Calculated properties

We ran DFT-PBEsol on face-centered cubic Ta and found that its density of states within about 0.2 eV of the Fermi level is 1.202 states/eV per atom, its mean Fermi velocity is 5.714 10⁵ m/s and its energy relative to the bcc structure is 265.7 meV/atom.
When trigonal Mo1 W2 (P-3m1, trigonal) is calculated with SCAN, the density of states within about 0.2 eV of the Fermi level is 0.446 states/eV per atom and the mean Fermi velocity is 8.489 10⁵ m/s.
When β1-Cu3Al (Fm-3m, cubic) is calculated with LAK, the density of states within about 0.2 eV of the Fermi level is 0.265 states/eV per atom and the mean Fermi velocity is 12.01 10⁵ m/s.
We ran PBE+D3(BJ) on Al4Se3Te3 (P2/m) (+1% biaxial strain in the (001) plane, other dimensions held) and found that its density of states within about 0.2 eV of the Fermi level is 0.190 states/eV per atom, its energy relative to the unstrained cell is 1.940 meV/atom and its mean in-plane stress, positive in tension is 1.340 GPa.
We ran DFT-PBEsol on Ag3Zn3Ga2 (Amm2) (remark: doubtful) and found that its density of states within about 0.2 eV of the Fermi level is 0.260 states/eV per atom.
When orthorhombic Co1 Ir1 Ru1 Ta1 (Pmmm, orthorhombic) is calculated with vdW-DF-cx, the density of states within about 0.2 eV of the Fermi level is 0.864 states/eV per atom and the mean Fermi velocity is 3.855 10⁵ m/s.
When rhombohedral C2 Ge3 Pb1 Si4 (R3m, rhombohedral) (-2.4% biaxial strain in the (0001) plane) is calculated with GFN1-xTB (tight binding), the density of states within about 0.2 eV of the Fermi level is 0.308 states/eV per atom.
When a sheet of CoCrS2Cl2 is calculated with optB88-vdW (remark: doubtful), the density of states within about 0.2 eV of the Fermi level is 0.237 states/eV per atom and the spin polarisation near the Fermi level is 24.67 %.
We ran PBEsol+D3(BJ) on orthorhombic Cu1 Hg2 P1 (Cmcm, orthorhombic) (remark: doubtful) and found that its density of states within about 0.2 eV of the Fermi level is 0.343 states/eV per atom.
When δ-AuSn is calculated with DFT-PBE, the density of states within about 0.2 eV of the Fermi level is 0.333 states/eV per atom and the mean Fermi velocity is 11.33 10⁵ m/s.
When trigonal Al2 Ge2 Te5 (P-3m1, trigonal) is calculated with DFT (r2SCAN) (remark: doubtful), the density of states within about 0.2 eV of the Fermi level is 0.092 states/eV per atom.
We ran PBE+D3(BJ) on hexagonal Mo1 S4 Ti1 (P-6m2, hexagonal) (remark: doubtful) and found that its density of states within about 0.2 eV of the Fermi level is 0.204 states/eV per atom.
When tetragonal ordered Sr0.5Ca0.5RuO3 (I-42m, tetragonal) is calculated with DFT (LDA), the density of states within about 0.2 eV of the Fermi level is 0.715 states/eV per atom, the spin polarisation near the Fermi level is -16.44 % and the largest spin moment on one atom is 0.959 μB.
We ran TPSS on cubic Hg3 Sb2 (Pn-3m, cubic) (remark: doubtful) and found that its density of states within about 0.2 eV of the Fermi level is 0.450 states/eV per atom.
When hexagonal ordered Rb3P0.5As0.5 (P-6m2, hexagonal) is calculated with DFT-PBE (remark: doubtful), the density of states within about 0.2 eV of the Fermi level is 0.090 states/eV per atom.
When orthorhombic ordered PdGe0.5Si0.5 (Pmn2_1, orthorhombic) is calculated with rSCAN, the density of states within about 0.2 eV of the Fermi level is 0.237 states/eV per atom.
When HfZrN2 (P-6m2) is calculated with TPSS, the density of states within about 0.2 eV of the Fermi level is 0.268 states/eV per atom.
When Ag2PbSnS4 (C2/m) (+1.6% uniaxial strain along [100]) is calculated with PBE+D3, the density of states within about 0.2 eV of the Fermi level is 0.218 states/eV per atom.
We ran DFT (LDA) on monoclinic Co2 Fe3 Pd5 (C2/m, monoclinic) and found that its density of states within about 0.2 eV of the Fermi level is 1.002 states/eV per atom, its spin polarisation near the Fermi level is -71.67 % and its largest spin moment on one atom is 2.952 μB.
We ran DFT-PBEsol on tetragonal Al5 Co2 Cu2 Ni1 (P4mm, tetragonal) (-1.5% biaxial strain in the (001) plane) and found that its density of states within about 0.2 eV of the Fermi level is 0.356 states/eV per atom, its largest spin moment on one atom is 0.375 μB, its energy relative to the unstrained cell is 3.175 meV/atom and its mean in-plane stress, positive in tension is -3.261 GPa.
We ran DFT (LDA) on TaSn2S3Se3 (P3m1) and found that its density of states within about 0.2 eV of the Fermi level is 0.235 states/eV per atom.
When Cu2CdSnO4 (P4mm) is calculated with optB88-vdW, the density of states within about 0.2 eV of the Fermi level is 0.306 states/eV per atom.
We ran GFN1-xTB (tight binding) on 2H-NbSe2 (remark: doubtful: it relaxed to a cell whose proportions differ from the given one's by over 8%) and found that its density of states within about 0.2 eV of the Fermi level is 1.453 states/eV per atom.
Experiment gives unstrained Fe0.5Ni0.5 (alloy, Fm-3m) an ordered moment of 2.6 μB (for Fe, neutron diffraction and magnetometry). We ran DFT-PBEsol on rhombohedral Fe1 Ni1 (R-3m, rhombohedral) (+2% uniaxial strain along [11-20], other dimensions held) and found that its density of states within about 0.2 eV of the Fermi level is 0.905 states/eV per atom, its mean Fermi velocity is 3.416 10⁵ m/s, its spin polarisation near the Fermi level is -53.98 %, its largest spin moment on one atom is 2.439 μB and its uniaxial stress, positive in tension is 5.980 GPa.
We ran DFT-PBEsol on Fe2PtNi (Cmmm) and found that its density of states within about 0.2 eV of the Fermi level is 0.626 states/eV per atom, its spin polarisation near the Fermi level is -39.39 % and its largest spin moment on one atom is 2.664 μB.
When orthorhombic Pd1 Sn4 (Ccce, orthorhombic) is calculated with TPSS, the density of states within about 0.2 eV of the Fermi level is 0.379 states/eV per atom.
We ran rev-vdW-DF2 on hexagonal F1 Nb1 P1 (P-6m2, hexagonal) and found that its density of states within about 0.2 eV of the Fermi level is 0.423 states/eV per atom.
We ran DFT (r2SCAN) on a sheet of Re2S3Se and found that its density of states within about 0.2 eV of the Fermi level is 0.236 states/eV per atom.
When tetragonal Ga8 Hf1 (I4/mmm, tetragonal) is calculated with DFT (r2SCAN), the density of states within about 0.2 eV of the Fermi level is 0.475 states/eV per atom.
As measured, AlCo (Pm-3m) has a Young's modulus of 300 GPa (B2, 250 K). We ran DFT-PBE on CsCl-type AlCo and found that its density of states within about 0.2 eV of the Fermi level is 0.425 states/eV per atom, its shear modulus (Hill average) is 109.7 GPa, its Young's modulus (Hill average) is 273.5 GPa, its elastic constant C11 is 280.0 GPa, its elastic constant C12 is 129.8 GPa and its elastic constant C44 is 141.3 GPa.
We ran DFT-PBE on tetragonal C2 La6 Sn1 Zn1 (P4/mmm, tetragonal) and found that its density of states within about 0.2 eV of the Fermi level is 0.952 states/eV per atom.
We ran DFT (r2SCAN) on a two-dimensional (2D) nanosheet of Hf3 S3 Se5 Ta1 and found that its density of states within about 0.2 eV of the Fermi level is 0.274 states/eV per atom.